Formula & Symmetry & Theory & Result \\
\hline
orthorhombic Fe1 Mn6 Ru1 & Cmmm & r2SCAN meta-GGA & unscreened Drude plasma frequency ħω_p 2.78 eV; smallest principal Drude plasma energy ħω_p 2.25 eV; energy of the lowest-lying plasmon 12.39 eV; solar absorptivity of the opaque material 42 %; visible light transmittance of a 10 nm film 15 %; energy width ΔE of the hyperbolic window 0.00 eV \\
Sb3TeI7 & P3m1 & r²SCAN+rVV10 & ⟨V_Bader⟩(Sb) 23.8 Å3; ⟨V_Bader⟩(Te) 41.5 Å3; ⟨V_Bader⟩(I) 46.0 Å3 \\
orthorhombic Co1 Fe1 Mg14 O16 & Pmmm & r2SCAN meta-GGA & mean Co spin moment together with the spin it induces in its surroundings 2.9 μ_B; mean Fe spin moment together with the spin it induces in its surroundings 3.89 μ_B \\
SrGa2Ge & Pnma & r2SCAN meta-GGA & plasma energy 2.67 eV; RMS Fermi velocity 5.06 ×10⁵ m/s; figure of merit ρ_0λ 39.4 ×10⁻¹⁶ Ω m²; plasma frequency along the direction where it is lowest 1.59 eV; Drude plasma energy (maximum over directions) 3.99 eV; ρλ along the most favorable axis 20.3 ×10⁻¹⁶ Ω m² \\